Calculations on Ni7O8 (Fm-3m) with r²SCAN yield an enthalpy of formation of -1.16 eV per atom. Calculations on BeGa2GeN4 (I-42m) with r2SCAN+rVV10 yield an enthalpy of formation of -0.74 eV per atom. With r²SCAN, we obtain for Cs6Si43H6 (R32) an enthalpy of formation of 0.03 eV per atom. With r²SCAN, we obtain for Al5Zn3Ca2 (Ibam) an enthalpy of formation of -0.31 eV per atom. With r²SCAN, we obtain for chalcopyrite NaPN2 (I-42d) an enthalpy of formation of -0.80 eV per atom. Calculations on Sc2GeSe4 (R-3m) with r²SCAN yield an enthalpy of formation of -1.38 eV per atom. With r²SCAN, we obtain for AlGaS2 (C2/c) an enthalpy of formation of -0.83 eV per atom. Calculations on In4AsSe3 (Pm-3m) with r²SCAN yield an enthalpy of formation of -0.49 eV per atom. Calculations on GaAcO3 (Pm-3m) with r²SCAN yield an enthalpy of formation of -2.96 eV per atom. Calculations on Re2WN (P3m1) with r²SCAN yield an enthalpy of formation of -0.17 eV per atom. Calculations on TmRu2 (P63/mmc) (no spin) with r²SCAN yield an enthalpy of formation of -0.40 eV per atom. Calculations on Bi3NaS4 (C2/m) with optB86b-vdW yield an enthalpy of formation of -0.47 eV per atom. With r²SCAN, we obtain for Rh6VO24P5 (Amm2) an enthalpy of formation of -1.73 eV per atom. With r²SCAN, we obtain for AuAgPd (Cmmm) an enthalpy of formation of -0.12 eV per atom. Calculations on GaNiV (F-43m) with r²SCAN yield an enthalpy of formation of -0.25 eV per atom. With r²SCAN, we obtain for Ga12CdCs4Sb6P4 (I-43m) an enthalpy of formation of -0.40 eV per atom. With r²SCAN, we obtain for Al4Ir (C2/m) an enthalpy of formation of -0.52 eV per atom. With r²SCAN, we obtain for TaAg3S4 (P-43m) an enthalpy of formation of -0.58 eV per atom. Measurements on CoTe (NiAs type, P63/mmc) find a formation enthalpy of -37.6 kJ/mol (298 K). Calculations on CoTe (cobalt monotelluride) (P4/nmm) with r²SCAN yield an enthalpy of formation of -0.01 eV per atom. With HSE, we obtain for Ga3ScHO5 (C2/m) an enthalpy of formation of -2.06 eV per atom. With HSE, we obtain for Li3PoF (Pm-3m) an enthalpy of formation of -1.75 eV per atom. Calculations on NbON (niobium(V) oxynitride) (I41md) with SCAN yield an enthalpy of formation of -1.91 eV per atom. With HSE, we obtain for Cu2TlAsS4 (Ama2) an enthalpy of formation of -0.28 eV per atom. With r²SCAN, we obtain for ZnBaClF3 (Cmc21) an enthalpy of formation of -3.08 eV per atom.